First-principles data

Q: What does r²SCAN+rVV10 give for one Ti adatom at the A step of Co(0001), the step with a square microfacet (remark: this method missed its lab check on barriers)?
A: The hopping activation energy on the upper side of the step, on the terrace is 0.125 eV, the activation energy for adatom hopping along the foot of the step is 0.113 eV, the step-descent barrier by hopping, from the upper step edge is 0.825 eV, the additional step-edge barrier for hopping down, taken as descent saddle energy minus terrace saddle energy is 1.117 eV, the step-down diffusion barrier via atomic exchange, relative to the upper-edge site is 0.386 eV and the EES (exchange), descent saddle relative to terrace saddle is 0.678 eV.

Task: estimate the optB88-vdW//rev-vdW-DF2 result for the reaction WBr5(g) + 5/4 N2H4(g) → W(s) + 5/4 N2(g) + 5 HBr(g), per W atom deposited (remark: this method missed its lab check, putting depositions too far uphill).
Answer: electronic energy of reaction 0.88 eV, reaction free energy at 200 °C with each gas at 1 bar -2.32 eV, reaction free energy at 300 °C with each gas at 1 bar -2.85 eV and reaction free energy at 400 °C with each gas at 1 bar -3.38 eV